First-principles data

[LAK ΔSCF on r2SCAN geometries] amorphous InGaZnO4 (cooled at 270 K/ps), Zn atom (neighbours O at 1.90, 2.00 and 2.04 Å; H at 1.66 Å; nearest metal Ga at 2.80 Å; 1.66 Å from the defect) at an O vacancy with one H 3.5 Å away (charge -1; as H on metal; the missing O was bonded to 1 In and 3 Zn; the metals nearest to the vacant site are In at 1.6 Å, In at 1.8 Å, Zn at 2.0 Å, Zn at 3.6 Å and In at 3.9 Å) (remark: not checked against measurements; a learned potential made the glass; metals trap two of the electrons, and in HSE06 such forms are almost never as stable as charge +1; includes a lasting rearrangement of the glass; without the cell's charged background, about 0.2 eV higher per unit of positive charge): core-electron binding energy shift ΔCEBE of Zn 2p from the Zn mean in the defect-free film = 0.39 eV